r2SCAN run on BaTiO3 (barium titanate) [P4mm], tetragonal perovskite, [111] uniaxial tensile stress, remaining stresses relaxed to zero (remark: in r2SCAN the structure is unstable, or nearly so, even before it's strained) finished: distance between the Ti-O neighbours that the load stretches most (at 7.5% tensile strain) = 2.321 Å, distance between the Ti-O neighbours that the load stretches most (at 8.1% tensile strain) = 2.340 Å